r2SCAN meta-GGA gives rhombohedral Ti3La4O12 in No. 148 ((11-20) biaxial strain, ε = +1.2%) (remark: without LO-TO splitting) a top zone-centre optical mode of 744 1/cm.